formula	space group	theory	remark	energy of mixing from CsRbCa2As2 and KRbCa2As2 in the P4mm structure [meV/atom]
CsKRb<sub>2</sub>Ca<sub>4</sub>As<sub>4</sub>	I4mm	r²SCAN-L	doubtful: it includes the strain energy of another functional's geometry	0.764